Simulation summary

Q: What does PET-OMat-S (machine-learned potential) give for a (010) slab of Sc2ZrNiAu2Al3 in Amm2 (6.2 Å film)?
A: The surface energy γ is 1.42 J/m^2.

Task: estimate the rVV10 result for a two-dimensional crystal of MoSeTe in Imm2 (1 layer).
Answer: E_vac − E_VBM 5.15 eV

Q: What does DFT-HSE06 give for PbAl2ZrO6 in P-3m1?
A: The computed bandgap energy is 1.93 eV.

Q: What does DFT-PBEsol give for a Ga substitutional on Pt in PtPd3 in P-6m2 (1 in 9)?
A: The energy of substitution is -1.80 eV.

Q: What does rVV10 give for Zr substituting for Hf in HfI4 in P2/c (12.5% Zr)?
A: The computed largest gap near EF is 1.793 eV and the computed energy separation between the highest filled and lowest empty states is 1.793 eV.

Q: What does PET-OMat-S (machine-learned potential) give for Ti6Ta2Mo in P-3?
A: The Hill-averaged shear modulus GH is 36.37 GPa, the modulus of elasticity (Hill average) is 99.73 GPa, the elastic stiffness c11 is 183.2 GPa, the elastic stiffness c12 is 113.3 GPa, the elastic stiffness c13 is 89.78 GPa and the elastic stiffness c33 is 208.7 GPa.

Task: estimate the DFT-PBEsol result for a (110) slab of GaAsO4 in C2221 (5.0 Å film).
Answer: E_vac − E_VBM 8.41 eV

Task: estimate the WC result for a (100) slab of cherepanovite (RhAs) (14.1 Å film) (remark: doubtful: it includes the strain energy of another functional's geometry).
Answer: surface energy γ 1.84 J/m^2